First-principles data

[PBEsol] Co2VSi6 (P-3m1): DOS within ~0.2 eV of E_F = 0.391 states/eV per atom
[PBE+D3] CuPt-ordered InGaSb2 (R3m), +2.4% biaxial strain in the (0001) plane: V/N = 34 Å^3/atom
[RPBE] Ba2ZrPbO6 (P4/mmm) (remark: doubtful): m_h* (harmonic average over directions) = 1.543 m_e
[PBE] TaMo (Cmmm): first-shell Ta bond distance (max.) = 2.838 angstrom